Q: What does r²SCAN give for TiSi<sub>2</sub> (Strukturbericht C54), (113) twin boundary, Mo on Ti site (on the Ti site 1.2 Å from the boundary plane, 1 solute atom per 0.72 nm², a < b < c setting) (remark: not checked against measurements)?
A: The segregation energy relative to a substitutional site in bulk TiSi<sub>2</sub> (negative = favorable segregation) is -0.04 eV.

Q: What does r²SCAN give for the Ti→Cl substitution at the coincident-site-lattice interface of C54 TiSi<sub>2</sub>(001) and 2H (wurtzite) AlN(000-1) with N termination (Ti site at 2.4 Å from the interface plane, coverage one atom per 0.79 nm², 4:9 matching of surface cells, rotation 0.1°, AlN strain 2.5% and 1.9%, lattice setting a ≤ b ≤ c) (remark: not checked against measurements; an idealized interface, with no sites tried inside the AlN; the solute relaxes over 1 Å off that site)?
A: The segregation energy relative to a substitutional site in bulk TiSi<sub>2</sub> (negative = favorable segregation) is -2.83 eV.